Computed values

r2SCAN run on Cs3ZnH5 (#140) finished: formation energy = -0.33 eV per atom
PBE run on BaCdGe (#62) finished: formation energy = -0.49 eV per atom
rev-vdW-DF2 run on Li2Ba2LaN3 (P3m1) finished: formation energy = -0.74 eV per atom
r2SCAN run on Ca3AgAu2P3 (#194) finished: formation energy = -0.96 eV per atom
PBE run on Ba2SmWO6 (#225) finished: formation energy = -2.79 eV per atom
r2SCAN run on Ca2Ti5O12 (C2/m) finished: formation energy = -3.34 eV per atom
r2SCAN run on Pd5GeP (#123) finished: formation energy = -0.46 eV per atom
r2SCAN+rVV10 run on Gd(OH)3 (#161) finished: formation energy = -2.00 eV per atom
r2SCAN+U run on MgCoF6 (#163) finished: formation energy = -2.52 eV per atom
r2SCAN run on Ta4WSi3 (#140) finished: formation energy = -0.58 eV per atom
HSE06 run on LiPdF3 (R3c) finished: formation energy = -2.04 eV per atom
PBE run on YNiO3 (Pnma) finished: formation energy = -2.19 eV per atom